Simulation summary

Task: estimate the RPBE ΔSCF on r²SCAN+rVV10 geometries result for a surface Pd atom (bonded to H and 9 Pd, and to Si of the adsorbate; 0.1 Å above the adsorbate-free surface's top heavy atom; one of 3 alike) beside reacted SiH3(NiPr2) (split into C6H14NSi (on Pd) and 3 × H (on Pd)) on Pd(111) (clean surface) (coverage 0.95 per nm²) (remark: its lab check passed, but had no case like this; other products may be lower).
Answer: binding energy of the Pd 3d5/2 photoemission line (zero at the Fermi level, calibrated using one measured line) 335.97 eV and binding energy offset of the palladium 3d5/2 photoemission peak from the substrate's own peak 0.88 eV